Y3BiSb2 (Immm); r²SCAN+rVV10; free-carrier plasma energy without interband screening: 2.21 eV; lowest bulk plasmon energy: 14.92 eV; solar absorptance of an opaque sample: 60 %; T_vis of a 10 nm film: 34 %; spectral width of the hyperbolic regime: 0.00 eV; average imaginary part of the interband relative permittivity (800–2500 nm): 8.3
Ti3SiN4 (Pm-3m); DFT (r2SCAN); free-carrier plasma energy without interband screening: 5.97 eV; minimum principal-axis bare plasma energy ħω_p,min: 5.53 eV; lowest bulk plasmon energy: 13.52 eV; negative of the ratio of the real to the imaginary part of the permittivity at 633 nm: 1.6; solar absorptance of an opaque sample: 26 %; T_vis of a 10 nm film: 51 %
ScPdPt (P63/mmc); DFT (r2SCAN); free-carrier plasma energy without interband screening: 4.77 eV; lowest bulk plasmon energy: 11.37 eV; solar absorptance of an opaque sample: 45 %; T_vis of a 10 nm film: 29 %; spectral width of the hyperbolic regime: 0.00 eV; average imaginary part of the interband relative permittivity (800–2500 nm): 27
Cu7P (Fm-3m); DFT (r2SCAN); free-carrier plasma energy without interband screening: 5.52 eV; lowest bulk plasmon energy: 15.05 eV; negative of the ratio of the real to the imaginary part of the permittivity at 633 nm: 1.2; solar absorptance of an opaque sample: 24 %; T_vis of a 10 nm film: 27 %; average imaginary part of the interband relative permittivity (800–2500 nm): 68